Calculated properties

GaN (gallium nitride) in P6_3mc, ordered substitutional alloy with Sc occupying 1/2 of the Ga sites, B4 parent lattice, cell formula GaScN2, cell symmetry P3m1, total charge 0, complete (0001) planes of Sc, [0001] tensile test under uniaxial stress conditions | RPBE (remark: not checked against measurements; earlier instabilities weren't tested) | ideal tensile strength (first peak of the true stress) 21.7 GPa | engineering tensile strain at the peak stress 17.5 % | change in the ideal tensile strength from the pure host's -16.9 %
CeO2 (ceria) in Fm-3m, cubic fluorite phase, [111] tensile loading, zero lateral and shear stresses | HSE06 on r²SCAN geometries (remark: the same calculation in r2SCAN missed its lab check) | ideal tensile strength (estimated at r2SCAN's peak strain) 10.7 GPa